{"compound": "chalcopyrite ZnSiAs2", "method": "PBEsol", "remark": "without LO-TO splitting", "maximum zone-center phonon frequency (no LO-TO splitting) [cm^-1]": 390}
{"compound": "Pb2Si4C3Ge3", "space_group": "#156", "method": "PET-OMAD-S (machine-learned potential)", "Hill shear modulus [GPa]": 48.53, "VRH Young's modulus [GPa]": 123.5, "C11 [GPa]": 152.2, "C12 [GPa]": 60.85, "C13 [GPa]": 45.22, "C33 [GPa]": 211.2}